GeNiSr2 (R3m), neutral antisite nickel on the germanium sublattice (Ni_Ge), 28-atom cell, from the pure elements / optPBE-vdW (remark: doubtful: it includes the strain energy of another functional's geometry) / defect formation enthalpy ΔHf: 1.2 eV
Mg2Pd3Zn4 (C2/m), (010) slab, 3.9 Å film / r2SCAN / DOS within ~0.2 eV of EF: 0.380 states/eV per atom
Ge5S6 (C2/m) / mBEEF (remark: doubtful: it includes the strain energy of another functional's geometry) / ΔHf: -0.1 eV/atom
Ge2Ni3Ti (P6_3/mmc), tin substitutional on germanium (Sn_Ge), 1 in 12 / HSE06 (remark: doubtful: it includes the strain energy of another functional's geometry) / substitution energy E_sub: 0.6 eV
MgO2 (Pa-3), As substituting for Mg, 1 in 16 / r2SCAN / lattice parameter along the a axis: 4.866 angstrom / change in cell volume per atom: 2.001 %
Mg2RuH4 (Cmcm), Li substituting for Mg, 1 in 16 / rev-vdW-DF2 (remark: doubtful: it includes the strain energy of another functional's geometry) / substitution energy E_sub: 0.7 eV
CoGe3Ti4 (I4/mcm), (101) slab, 11.0 Å film / HSE06 / calculated band gap: 0.0 eV
Bi2CuO4 (I4/mmm), (100) slab, 3.9 Å film / r2SCAN+SOC (remark: doubtful: it includes the strain energy of another functional's geometry) / surface energy per unit area: 0.6 J/m^2
Ti4CoIr3As4 (P-43m) / PBEsol / CBM effective mass: 0.60 mₑ
PdSi2Y3Zn3 (P-62m), (10-10) slab, 5.9 Å film / LDA / E_vac − EF: 3.3 eV
Cd3Mg3S2Se4 (Cm), neutral selenium-site vacancy (V_Se) (site 4 of 4), 36-atom cell, from the pure elements / r2SCAN+rVV10 / defect formation enthalpy ΔHf: 3.8 eV
AuPd5 (C2/m), (100) slab, 11.3 Å film / HSE06 / calculated band gap: 0.0 eV
Co6HfZn5 (Cmmm), (010) slab, 6.1 Å film / PBEsol+SOC / DOS within ~0.2 eV of EF: 1.262 states/eV per atom / largest local magnetic moment (spin contribution): 0.720 Bohr magnetons / largest absolute orbital contribution to an atom's magnetic moment: 0.077 Bohr magnetons
Mg2Pd3Sb (P-3m1), (11-20) slab, 4.5 Å film / HSE06 / calculated band gap: 0.0 eV
Ir2LaScTi (I-4m2) / r2SCAN / DOS within ~0.2 eV of EF: 0.906 states/eV per atom
HfIr8 (I4/mmm), (110) surface, 11.6 Å film / LDA / DOS within ~0.2 eV of EF: 1.306 states/eV per atom
Fe3In (P6_3/mmc) / PBEsol / DOS within ~0.2 eV of EF: 0.605 states/eV per atom / spin polarisation of the electronic states near the Fermi level: -38.21 % / largest local magnetic moment (spin contribution): 2.248 Bohr magnetons
As5Sc4Ti (I4/m) / PET-OMat-S (machine-learned potential) (remark: without LO-TO splitting) / highest-frequency Γ mode without LO–TO splitting: 255 cm^-1
CrInS3 (Cmc2_1), nanosheet, 1 layer / HSE06 (remark: doubtful: it includes the strain energy of another functional's geometry) / ΔHf: -0.8 eV/atom
Cr2MoN2Nb (P4mm), neutral antisite niobium on the chromium sublattice (Nb_Cr) (site 2 of 2), 24-atom cell, from the pure elements / PBEsol / defect formation enthalpy ΔHf: 0.3 eV
AsInTeZn (R3m), (11-20) slab, 4.3 Å film / r2SCAN+rVV10 / valence band maximum below the vacuum level: 5.4 eV
HfS2 (Fd-3m), (001) surface, 10.2 Å film / LDA / valence band maximum below the vacuum level: 6.1 eV
Cd3MgS2Se2 (Amm2), tellurium substitutional on selenium (Te_Se), 1 in 8 / HSE06 / calculated widest gap in the density of states around EF: 1.931 eV / calculated energy of the lowest unoccupied state relative to the highest occupied state: 1.931 eV
Al5RhRu4, thin (110)-oriented layer, about 9 Å thick ({310} on the underlying cubic axes), with Pt for the outermost Al / PBEsol / DOS within ~0.2 eV of EF: 1.026 states/eV per atom
BiNi2P2Sb (P2_1) / HSE06 (remark: doubtful: it includes the strain energy of another functional's geometry) / ΔHf: -0.2 eV/atom
AgBr3 (R-3m), (11-20) slab, 8.4 Å film / SCAN+rVV10 (remark: doubtful: it includes the strain energy of another functional's geometry) / surface energy per unit area: 0.1 J/m^2
Au3Pd4 (Immm), (010) slab, 7.9 Å film / MACE-MPA-0 (machine-learned potential) / surface energy per unit area: 1.4 J/m^2
O4RuTa (I4_1md) / MACE-MPA-0 (machine-learned potential) / volume per atom: 11 A^3/atom
CsRbNiCl5 (Imm2) / SOGGA / net magnetization: 0.1 μB per atom
B4CeFe4 (P4_2/n), osmium substitutional on iron (Os_Fe), 6.25% Os / HLE17 / calculated energy of the lowest unoccupied state relative to the highest occupied state: 0.000 eV
Al2C4Ta5W (P-3m1), neutral antisite tantalum on the aluminum sublattice (Ta_Al), 48-atom cell / HSE06 / DOS within ~0.4 eV of EF: 0.237 states/eV per atom
TiMnPdCd (Pmmm) / r2SCAN-L (remark: doubtful) / net magnetization: 0.3 μB per atom